- MnPt2Sb [I4/mmm, #139], constrained to the MnRh2Sb lattice: hybrid DFT (HSE06) electronic DOS in a window of about ±0.2 eV centered on the Fermi energy 0.315 states/eV per atom, spin polarisation of the electronic states near the Fermi level 7.36 %, max. atomic spin moment ms 4.315 μ_B
- Ta3Cr2Mo4 [P-3m1, #164], +0.75% uniaxial strain parallel to [1-100]: hybrid DFT (HSE06) electronic DOS in a window of about ±0.2 eV centered on the Fermi energy 0.471 states/eV per atom, strain energy 0.566 meV atom⁻¹, uniaxial tensile stress (negative in compression) 1.464 GPa
- CaF2-type nickel disilicide: DFT (r2SCAN) electronic DOS in a window of about ±0.2 eV centered on the Fermi energy 0.274 states/eV per atom, mean Fermi speed 6.755 10⁵ m/s
- CrW3C2N2 [P3m1, #156]: AM05 electronic DOS in a window of about ±0.2 eV centered on the Fermi energy 0.338 states/eV per atom
- Ta2NiAs [P21/m, #11], (100) biaxial strain, ε = +1%: DFT (PBEsol) electronic DOS in a window of about ±0.2 eV centered on the Fermi energy 0.531 states/eV per atom, strain energy 2.892 meV atom⁻¹, mean in-plane stress (negative in compression) 3.127 GPa
- SrHg2Ga2 [P4/nmm], +1% biaxial strain in the (110) plane: DFT (PBEsol) (remark: doubtful) electronic DOS in a window of about ±0.2 eV centered on the Fermi energy 0.345 states/eV per atom
- Hf2ZrS3Te3 [P3m1, #156]: rev-vdW-DF2 electronic DOS in a window of about ±0.2 eV centered on the Fermi energy 0.292 states/eV per atom
- CrAg3 [Pm-3m, #221]: DFT-LDA electronic DOS in a window of about ±0.2 eV centered on the Fermi energy 0.391 states/eV per atom, mean Fermi speed 6.278 10⁵ m/s, spin polarisation of the electronic states near the Fermi level -17.47 %, max. atomic spin moment ms 3.456 μ_B